Within r2SCAN, zinc silicate-II is found to have an energy separation to the next conduction band at the CBM of 3.92 eV, a minimum splitting between the top two valence bands near the VBM of 0.03 eV, a mh* along the lightest direction of 4.27 m_0, a hole effective mass in the heaviest direction of 8.95 m_0, a depth of the highest opposite-spin valence state below the valence band maximum of 0.00 eV and an energy separation to the next band at the valence band maximum of 0.15 eV.